First-principles data

We ran ωB97M-V/SMD//B3LYP-D4 on Si–H bond oxidation in Si(OH)2F-H by aqueous H2O2 (reactants plus 3 explicit H2O, etchant conc. 1 M, multistep oxidative route) (remark: this method missed its lab check) and found that its gas-phase electronic term ΔE‡_gas of the Gibbs energy of activation at 25 °C is 37.4 kJ/mol, its continuum solvation term of the activation Gibbs energy ΔG‡ at 25 °C is 12.1 kJ/mol, its ΔZPVE term in ΔG‡ (25 °C) is 2.9 kJ/mol, its thermal correction to ΔH‡ at 25 °C (ZPE not included) is -1.8 kJ/mol and its −TΔ‡S (25 °C) is 52.9 kJ/mol.
When the aqueous cleavage of the As-O bond of As(OH)2-OAs(OH)2 (a cluster model of the native oxide of a III-V compound of As) by water (3 further explicit waters, in pure water, associative path) is calculated with ωB97M-V/SMD//B3LYP-D4 (remark: this method missed its lab check), the gas-phase electronic term ΔE‡_gas of the Gibbs energy of activation at 25 °C is 33.0 kJ/mol, the continuum solvation term of the activation Gibbs energy ΔG‡ at 25 °C is 6.5 kJ/mol, the ΔZPVE term in ΔG‡ (25 °C) is 3.8 kJ/mol, the thermal correction to ΔH‡ at 25 °C (ZPE not included) is 3.0 kJ/mol and the −TΔ‡S (25 °C) is 36.7 kJ/mol.
When Si–H bond scission by OH⁻(aq) in the SiGe model cluster Si(GeH3)F2–H (extra explicit waters: 3, etchant: 1 M, mechanism: associative) is calculated with ωB97M-V/SMD//B3LYP-D4 (remark: this method missed its lab check; another path, with a much lower barrier, may be taken instead), the gas-phase electronic term ΔE‡_gas of the Gibbs energy of activation at 25 °C is 93.4 kJ/mol, the continuum solvation term of the activation Gibbs energy ΔG‡ at 25 °C is -5.1 kJ/mol, the ΔZPVE term in ΔG‡ (25 °C) is -13.5 kJ/mol, the thermal correction to ΔH‡ at 25 °C (ZPE not included) is -2.9 kJ/mol and the −TΔ‡S (25 °C) is 3.6 kJ/mol.
We ran ωB97M-V/SMD//B3LYP-D4 on water-induced Si–O bond rupture facilitated by aqueous H2SO4 in the organosilicate low-k model compound Si(CH3)(OH)2-OSiH3 (microsolvated by 3 additional H2O, c(preassociated etchant) = 1 mol/L, associative path) (remark: this method missed its lab check) and found that its gas-phase electronic term ΔE‡_gas of the Gibbs energy of activation at 25 °C is -41.3 kJ/mol, its continuum solvation term of the activation Gibbs energy ΔG‡ at 25 °C is 57.1 kJ/mol, its ΔZPVE term in ΔG‡ (25 °C) is 5.0 kJ/mol, its thermal correction to ΔH‡ at 25 °C (ZPE not included) is -0.8 kJ/mol and its −TΔ‡S (25 °C) is 56.3 kJ/mol.
When the aqueous-phase H2O2 oxidation of the SiH(SiH3)F-SiH3 cluster model of Si at its Si-Si bond (reactants plus 3 explicit H2O, etchant conc. 1 M, multistep oxidative route) is calculated with ωB97M-V/SMD//B3LYP-D4 (remark: this method missed its lab check), the gas-phase electronic term ΔE‡_gas of the Gibbs energy of activation at 25 °C is -7.6 kJ/mol, the continuum solvation term of the activation Gibbs energy ΔG‡ at 25 °C is 26.1 kJ/mol, the ΔZPVE term in ΔG‡ (25 °C) is 1.3 kJ/mol, the thermal correction to ΔH‡ at 25 °C (ZPE not included) is -1.7 kJ/mol and the −TΔ‡S (25 °C) is 55.6 kJ/mol.
We ran ωB97M-V/SMD//B3LYP-D4 on the silicon nitride wet-etch step in which water, aided by H3PO4, cleaves the Si–N bond of Si(OH)2-NH in the ring cluster model Si(OH)2NH(SiH2NH) in aqueous solution (extra explicit waters: 3, etchant: 1 M, mechanism: associative) (remark: this method missed its lab check; ωB97M-V's Si-N barriers are far below those from measured etch rates) and found that its gas-phase electronic term ΔE‡_gas of the Gibbs energy of activation at 25 °C is -70.2 kJ/mol, its continuum solvation term of the activation Gibbs energy ΔG‡ at 25 °C is 21.1 kJ/mol, its ΔZPVE term in ΔG‡ (25 °C) is 10.7 kJ/mol, its thermal correction to ΔH‡ at 25 °C (ZPE not included) is -0.8 kJ/mol and its −TΔ‡S (25 °C) is 54.7 kJ/mol.
We ran ωB97M-V/SMD//B3LYP-D4 on the aqueous cleavage of the Si-Si bond of Si(OSiH3)(SiH3)2-SiH3 (a cluster model of silicon under its native oxide) by HF2⁻ (3 further explicit waters, etchant at 1 mol/L, direct path with no adduct) (remark: this method missed its lab check; B3LYP-D4 and ωB97M-V disagree, so the saddle may be misplaced; a lower path may exist) and found that its gas-phase electronic term ΔE‡_gas of the Gibbs energy of activation at 25 °C is -48.7 kJ/mol, its continuum solvation term of the activation Gibbs energy ΔG‡ at 25 °C is 78.8 kJ/mol, its ΔZPVE term in ΔG‡ (25 °C) is 7.6 kJ/mol, its thermal correction to ΔH‡ at 25 °C (ZPE not included) is -0.7 kJ/mol and its −TΔ‡S (25 °C) is 58.3 kJ/mol.
When Ga(OH)2(H2O)–OGa(OH)2(H2O) + H2O (aqueous Ga–O cleavage, Ga2O3 cluster model) (hydrolysis pathway, in pure water, 3 extra water molecules treated explicitly) is calculated with ωB97M-V/SMD//B3LYP-D4 (remark: this method missed its lab check; the metal has fewer neighbors than in many solids, so may react far more easily than its film; the metal may hold too few waters; ωB97M-V's barriers on metals are below measured ones; forms with a further bridge, which can be much lower, were left out), the gas-phase electronic term ΔE‡_gas of the Gibbs energy of activation at 25 °C is 36.8 kJ/mol, the continuum solvation term of the activation Gibbs energy ΔG‡ at 25 °C is -10.6 kJ/mol, the ΔZPVE term in ΔG‡ (25 °C) is 0.6 kJ/mol, the thermal correction to ΔH‡ at 25 °C (ZPE not included) is -3.5 kJ/mol and the −TΔ‡S (25 °C) is 8.0 kJ/mol.
We ran ωB97M-V/SMD//B3LYP-D4 on aqueous Si-N scission with OH⁻ as the etching species (Si(CH3)3-NHSiH3 cluster for SiCN) (extra explicit waters: 3, etchant: 1 M, mechanism: associative) (remark: this method missed its lab check; ωB97M-V's Si-N barriers are far below those from measured etch rates) and found that its gas-phase electronic term ΔE‡_gas of the Gibbs energy of activation at 25 °C is -23.1 kJ/mol, its continuum solvation term of the activation Gibbs energy ΔG‡ at 25 °C is 47.6 kJ/mol, its ΔZPVE term in ΔG‡ (25 °C) is 8.0 kJ/mol, its thermal correction to ΔH‡ at 25 °C (ZPE not included) is -4.4 kJ/mol and its −TΔ‡S (25 °C) is 64.5 kJ/mol.
When the aqueous cleavage of the Ga-As bond of Ga(OH)2(H2O)-AsH2 (a cluster model of GaAs) by HCl (3 further explicit waters, etchant at 1 mol/L, its parts already together, direct path with no adduct) is calculated with ωB97M-V/SMD//B3LYP-D4 (remark: this method missed its lab check; a lower path may exist; the metal has fewer neighbors than in many solids, so may react far more easily than its film; the metal may hold too few waters; ωB97M-V's barriers on metals are below measured ones), the gas-phase electronic term ΔE‡_gas of the Gibbs energy of activation at 25 °C is 155.7 kJ/mol, the continuum solvation term of the activation Gibbs energy ΔG‡ at 25 °C is -44.4 kJ/mol, the ΔZPVE term in ΔG‡ (25 °C) is -20.2 kJ/mol, the thermal correction to ΔH‡ at 25 °C (ZPE not included) is 0.7 kJ/mol and the −TΔ‡S (25 °C) is -1.2 kJ/mol.
We ran ωB97M-V/SMD//B3LYP-D4 on Ge–H bond scission by HF2⁻(aq) in the SiGe model cluster Ge(SiH3)(OH)2–H (extra explicit waters: 3, etchant: 1 M, mechanism: associative) (remark: this method missed its lab check; ωB97M-V's barriers for Ge and SiGe are far above those from measured etch rates) and found that its gas-phase electronic term ΔE‡_gas of the Gibbs energy of activation at 25 °C is -22.4 kJ/mol, its continuum solvation term of the activation Gibbs energy ΔG‡ at 25 °C is 70.3 kJ/mol, its ΔZPVE term in ΔG‡ (25 °C) is 5.2 kJ/mol, its thermal correction to ΔH‡ at 25 °C (ZPE not included) is -1.0 kJ/mol and its −TΔ‡S (25 °C) is 55.6 kJ/mol.
We ran ωB97M-V/SMD//B3LYP-D4 on silicon–carbon bond scission by the OH⁻ ion in water for SiC or SiCO modeled as the cluster Si(OH)F2-CH2SiH3 (extra explicit waters: 3, etchant: 1 M, mechanism: associative) (remark: this method missed its lab check) and found that its gas-phase electronic term ΔE‡_gas of the Gibbs energy of activation at 25 °C is 128.0 kJ/mol, its continuum solvation term of the activation Gibbs energy ΔG‡ at 25 °C is 15.1 kJ/mol, its ΔZPVE term in ΔG‡ (25 °C) is -13.8 kJ/mol, its thermal correction to ΔH‡ at 25 °C (ZPE not included) is 0.7 kJ/mol and its −TΔ‡S (25 °C) is -2.4 kJ/mol.
We ran ωB97M-V/SMD//B3LYP-D4 on H3O⁺-assisted cleavage of the Si–O bond by H3PO4 in water for the SiF3-OSiH3 cluster model of SiO2 (microsolvated by 3 additional H2O, c(preassociated etchant) = 1 mol/L, associative path) (remark: this method missed its lab check; rough, as its top isn't a saddle) and found that its gas-phase electronic term ΔE‡_gas of the Gibbs energy of activation at 25 °C is 27.6 kJ/mol, its continuum solvation term of the activation Gibbs energy ΔG‡ at 25 °C is -27.3 kJ/mol, its ΔZPVE term in ΔG‡ (25 °C) is -1.2 kJ/mol, its thermal correction to ΔH‡ at 25 °C (ZPE not included) is 2.1 kJ/mol and its −TΔ‡S (25 °C) is 50.3 kJ/mol.
We ran ωB97M-V/SMD//B3LYP-D4 on the oxidation of the Si–C bond in low-k OSG (modeled as a SiF3-CH3 cluster) by H2O2 in water (reactants plus 3 explicit H2O, etchant conc. 1 M, multistep oxidative route) (remark: this method missed its lab check; probably too high, as this functional overestimates saddles with a long O-O bond) and found that its gas-phase electronic term ΔE‡_gas of the Gibbs energy of activation at 25 °C is 92.6 kJ/mol, its continuum solvation term of the activation Gibbs energy ΔG‡ at 25 °C is -3.6 kJ/mol, its ΔZPVE term in ΔG‡ (25 °C) is 1.6 kJ/mol, its thermal correction to ΔH‡ at 25 °C (ZPE not included) is -0.7 kJ/mol and its −TΔ‡S (25 °C) is 51.2 kJ/mol.
When silicon–carbon bond scission by the OH⁻ ion in water for SiC or SiCO modeled as the cluster Si(CH2SiH3)2F-CH2SiH3 (extra explicit waters: 3, etchant: 1 M, mechanism: associative) is calculated with ωB97M-V/SMD//B3LYP-D4 (remark: this method missed its lab check), the gas-phase electronic term ΔE‡_gas of the Gibbs energy of activation at 25 °C is -55.8 kJ/mol, the continuum solvation term of the activation Gibbs energy ΔG‡ at 25 °C is 91.7 kJ/mol, the ΔZPVE term in ΔG‡ (25 °C) is 9.8 kJ/mol, the thermal correction to ΔH‡ at 25 °C (ZPE not included) is -1.7 kJ/mol and the −TΔ‡S (25 °C) is 58.6 kJ/mol.
We ran ωB97M-V/SMD//B3LYP-D4 on the aqueous cleavage of the Si-Si bond of Si(OH)3-SiH3 (a cluster model of silicon) by OH⁻ (4 further explicit waters, etchant at 1 mol/L, associative path) (remark: this method missed its lab check) and found that its gas-phase electronic term ΔE‡_gas of the Gibbs energy of activation at 25 °C is 23.6 kJ/mol, its continuum solvation term of the activation Gibbs energy ΔG‡ at 25 °C is 21.0 kJ/mol, its ΔZPVE term in ΔG‡ (25 °C) is -0.5 kJ/mol, its thermal correction to ΔH‡ at 25 °C (ZPE not included) is -5.5 kJ/mol and its −TΔ‡S (25 °C) is 13.7 kJ/mol.